Simulation summary

Calculations on BeZnSTe (space group R3m, #160) with DFT-PBEsol yield an arithmetic mean of the Voigt and Reuss shear moduli of 31.63 GPa, an isotropic Young's modulus in the Voigt–Reuss–Hill (VRH) scheme of 81.34 GPa, a single-crystal elastic constant C11 of 100.6 GPa, a single-crystal elastic constant C12 of 41.31 GPa and a single-crystal elastic constant C13 of 37.23 GPa.